bare Si(100) in the p(2×2) buckled-dimer reconstruction, C atom (bonded to H and 2 C; one of 3 alike) of intact adsorbed aniline, adsorbed at a surface density of 0.85 × 10¹⁴ per cm²
functional: r²SCAN ΔSCF on r²SCAN+rVV10 geometries
remark: not checked against measurements; less sure, as electrons probably drifted into a level that the hole pulls down
core-level C 1s binding-energy shift (relative to C bonded to H and 2 C in gaseous aniline, 1.39 and 1.39 Å from its heavy neighbours): -0.50 eV
final-state (screening) part of the C 1s shift (relative to C bonded to H and 2 C in gaseous aniline, 1.39 and 1.39 Å from its heavy neighbours): -1.89 eV

the gas-phase dissociative ionization e⁻ + MeCHO → CH3CO⁺ + H + 2 e⁻, parent molecule: acetaldehyde
functional: CCSD(T)//ωB97X-D3(BJ)
thermodynamic threshold (T = 0 K): 10.71 eV